When an O atom (neighbours Zn at 1.89 Å (which has 5 O), Zn at 1.98 Å (2 O), Zn at 2.01 Å (5 O), In at 2.16 Å (6 O); 3.8 Å from the defect) at an O vacancy holding one H (charge -1; as H on metal; the missing O was bonded to 5 Zn; nearest metals Zn at 1.8 Å, Zn at 1.9 Å, Zn at 2.1 Å, Zn at 2.2 Å and Zn at 2.3 Å) in In-Zn-O in the amorphous phase (In:Zn at. ratio 1:2) is calculated with HSE06 on r2SCAN geometries (remark: such values missed their lab check; a learned potential made the glass; it may ionize in a larger cell; metals trap two of the electrons, and in HSE06 such forms are almost never as stable as charge +1), the C_Q (e²qQ/h) of ¹⁷O is -1.56 MHz and the η_Q is 0.48.
We ran HSE06 on r2SCAN geometries on an O atom (bonded to 4 In at 2.16 to 2.25 Å) in amorphous In-Ga-Zn-O (In:Ga:Zn = 3:2:1) (undefected host, quenched structure no. 4) (remark: such values missed their lab check; a learned potential made the glass) and found that its C_Q (e²qQ/h) of ¹⁷O is 3.37 MHz.